Computed values

1. WTaS2Se2 [P3m1, No. 156], (0001)-plane biaxial strain: +3%: r2SCAN+D3(BJ) ε⊥ (normal to the (0001) plane) -0.943 %
2. Cu2ZnCdV2O8 [C2/m], +1.5% biaxial strain in the (001) plane: r²SCAN average high-frequency dielectric constant 5.983, long-wavelength index of refraction (isotropic average) 2.446
3. TaTi5 [P-62m, No. 189]: GGA-PBEsol (remark: doubtful: the cell is unstable against strain in DFT) C11 40.89 GPa, C12 251.5 GPa, C13 94.53 GPa, C33 216.8 GPa, C44 22.26 GPa
4. CuIr2Nb [P4/mmm, No. 123]: HISS V/N 14.1 Å³ per atom
5. Al5NiSc3 [P-62m, No. 189]: SevenNet-0 (machine-learned potential) frequency of the lowest Γ-point optical mode (negative values denote imaginary frequencies) 126.7 1/cm
6. PdHfGe [F-43m, No. 216]: r²SCAN directional harmonic mean hole mass ⟨1/mh*⟩⁻¹ 0.400 m_e
7. ordered Ba0.5Sr0.5RhCoAs2 [C222, No. 21]: GGA-PBEsol enthalpy of formation -0.71 eV per atom
8. ZnSrO2 [R-3m, No. 166]: HSE enthalpy of formation -2.06 eV per atom
9. Au2RhSc [P4/mmm, No. 123]: SCAN (remark: doubtful) mean carrier speed at the Fermi energy 4.883 10⁵ m/s
10. Ta2ScLaO8 [C2, No. 5], same cell size and shape as LaLuTa2O8: MACE-MPA-0 (machine-learned potential) (remark: without LO-TO splitting) highest-frequency Γ mode without LO–TO splitting 758 1/cm
11. ZnCaSe2 [R-3m, No. 166]: HISS frequency of the lowest Γ-point optical mode (negative values denote imaginary frequencies) 53.23 1/cm
12. YScV2O8 [I-4m2]: GGA-PBEsol polycrystalline shear wave velocity 3.583 km/s, elastic Debye temperature θD 517.5 K